Computed values

tetragonal NbP(101) grown on chalcopyrite-type CuPN$_{2}$(110)
functional: r2SCAN+rVV10
remark: this method failed a lab check: work of separation
work of separation: 2.56 J/m²

Ia-3d Y3Al5O12(110) on Pa-3 ZnSe2(110)
functional: r2SCAN+rVV10 with HSE06 band edges
valence offset (film less substrate): -2.99 eV
conduction offset (film less substrate): 1.60 eV

RhPb/ZnO(000$\bar{1}$) Schottky junction
functional: r2SCAN with HSE06 band edges
remark: this method failed its lab check
electron barrier: 0.16 eV
hole barrier: 2.34 eV

film of orthorhombic TlF(100) on cubic GaN(110)
functional: r2SCAN+rVV10 with HSE06 band edges
valence offset (film less substrate): -0.48 eV
conduction offset (film less substrate): 0.01 eV

tetragonal CoPt(001) grown on tetragonal WO$_{3}$(001)
functional: r2SCAN+rVV10
shortest distance across: 2.03 Å
interface dipole: -1.42 eV

Hf5Ge3 on Ge(111)
functional: r2SCAN with HSE06 band edges
electron barrier: 0.49 eV
hole barrier: 0.16 eV

cubic CoSi$_{2}$(110) contact to orthorhombic K$_{2}$PtS$_{2}$(011)
functional: r2SCAN+rVV10 with HSE06 band edges
remark: this method failed a lab check: a barrier's change between two metals on one substrate
electron barrier: 0.74 eV
hole barrier: 1.67 eV

Ni$_{2}$In$_{3}$/AlGaN$_{2}$(0001) Schottky junction
functional: DFT (r2SCAN)
interface energy: 1.68 J/m²

Sn(100) on HfSiO4(101) (zircon structure)
functional: r2SCAN+rVV10
remark: this method failed a lab check: a work of adhesion's change between two substrates
work of separation: 0.74 J/m²
work of adhesion (at most twice the metal's surface energy): 0.74 J/m²
contact angle: 75 degrees

tetragonal CoSn$_{2}$(101) contact to cubic BaTe(100)
functional: r2SCAN+rVV10 with HSE06 band edges
remark: this method failed a lab check: a barrier's change between two metals on one substrate
electron barrier: 1.07 eV
hole barrier: 0.97 eV

Ti$_{3}$Au/CdS(10$\bar{1}$0) Schottky junction
functional: r2SCAN with HSE06 band edges
remark: this method failed its lab check
electron barrier: 0.14 eV
hole barrier: 2.02 eV

interface of Zn$_{0.0625}$Mg$_{0.9375}$S$_{0.875}$Se$_{0.125}$ with Hg$_{0.25}$Zn$_{0.75}$S$_{0.125}$Se$_{0.875}$ on GaAs(001)
functional: HSE06 + spin-orbit coupling
electron barrier from the first layer into the second: -1.124 eV
hole barrier from the first layer into the second: -1.455 eV
calculated first layer's gap: 4.110 eV
calculated second layer's gap: 1.530 eV

TaN(10$\bar{1}$0) [P$\bar{6}$m2] grown on chalcopyrite CuInTe$_{2}$(001)
functional: r2SCAN+rVV10
remark: this method failed a lab check: work of separation
work of separation: 0.45 J/m²

Ba0.5Pb0.5Sn0.25Ti0.75O3/Ba0.5Pb0.5SnO3 on NdScO3(001)
functional: a dielectric-dependent hybrid + spin-orbit coupling
hole barrier from the first layer into the second: 0.333 eV
calculated first layer's gap: 2.902 eV
calculated second layer's gap: 3.142 eV

tetragonal ZrSiS(001) grown on tetragonal ZnGa$_{2}$Se$_{4}$(001)
functional: r2SCAN+rVV10
remark: this method failed a lab check: work of separation
work of separation: 0.47 J/m²

H as an interstitial at the interface of Si0.5Ge0.5 on Si(110), 1.19×10¹⁴ per cm²
functional: hybrid DFT (HSE06)
remark: the alloy is an ordered stand-in
segregation energy (from the interior of Si): 0.01 eV
segregation energy (from the interior of Si0.5Ge0.5): -0.02 eV
partition energy (inside Si0.5Ge0.5 less inside Si): 0.03 eV

fcc Pd(111) grown on fcc Rh(111)
functional: r2SCAN+rVV10
work of separation: 4.34 J/m²
shortest distance across: 2.71 Å
contact potential: 0.17 eV

NiSi(100)/Si(111) interface with Ga substituted for Si, at a coverage of 0.65 × 10¹⁴ atoms cm⁻²
functional: DFT (r2SCAN)
remark: the contact is strongly strained; the reference site may not be converged; an idealized interface; this method failed its lab check
segregation energy (from the interior of Si): -0.90 eV
segregation energy (from the interior of NiSi): -0.40 eV

fcc Ag(111) grown on grossite CaAl$_{4}$O$_{7}$(11$\bar{1}$)
functional: r2SCAN+rVV10
shortest distance across: 2.29 Å

P63/mmc Ti2AlC(0001) on Im-3m Cs(110)
functional: r2SCAN+rVV10
work of separation: 0.90 J/m²
shortest distance across: 3.61 Å
contact potential: 2.73 eV

Ama2 Sr2GeSe4(010) on Cmcm Ta3N5(001)
functional: r2SCAN+rVV10 with HSE06 band edges
valence offset (film less substrate): -0.30 eV
conduction offset (film less substrate): 0.10 eV

bcc Mo(110) grown on cubic IrP$_{3}$(100)
functional: r2SCAN+rVV10
remark: this method failed a lab check: work of separation
work of separation: 3.76 J/m²

film of monoclinic HfS$_{3}$(001) on rhombohedral Bi$_{2}$Te$_{2}$Se(0001)
functional: r2SCAN+rVV10 with HSE06 band edges
valence offset (film less substrate): -1.31 eV

delafossite PtCoO$_{2}$(0001) grown on CsCl-type NdZn(110)
functional: r2SCAN+rVV10
work of separation: 5.32 J/m²
shortest distance across: 2.47 Å
contact potential: 1.75 eV

trigonal Sb$_{2}$Te(0001) grown on HfO$_{2}$(010) [Pbca]
functional: r2SCAN+rVV10
shortest distance across: 2.67 Å
interface dipole: -0.56 eV

Na/AlSb(001) Schottky junction
functional: r2SCAN with HSE06 band edges
remark: this method failed a lab check: a barrier's change between two contacts on one III–V crystal; this method failed a lab check: a barrier's change between two nitrides or other such compounds on Si or Ge
electron barrier: 0.87 eV
hole barrier: 0.70 eV

the interface of Pd(001) on GaN(0001)
functional: hybrid DFT (HSE06)
remark: the cell has a built-in field; an idealized interface; the same calculation in r2SCAN failed its lab check on Si and Ge
electron barrier: 1.81 eV
hole barrier: 1.38 eV

tetragonal CoPt(001) grown on cubic TiPtGe(100)
functional: r2SCAN+rVV10
shortest distance across: 2.52 Å
interface dipole: 0.90 eV

tetragonal YSi$_{2}$(101) grown on hexagonal Si$_{3}$N$_{4}$(10$\bar{1}$0)
functional: r2SCAN+rVV10
shortest distance across: 2.21 Å
interface dipole: -2.53 eV

film of rhombohedral BaTiO$_{3}$(11$\bar{2}$0) on CaFe2O4-type SrY$_{2}$O$_{4}$(001)
functional: r2SCAN+rVV10 with HSE06 band edges
valence offset (film less substrate): -0.50 eV
conduction offset (film less substrate): -2.13 eV

monoclinic Sr$_{2}$Ru$_{3}$O$_{10}$(10$\bar{1}$) grown on tetragonal Bi$_{2}$OS$_{2}$(001)
functional: r2SCAN+rVV10
shortest distance across: 1.61 Å
interface dipole: 0.31 eV

RuSb/GaAs(100) Schottky junction
functional: DFT (r2SCAN)
interface energy: 0.86 J/m²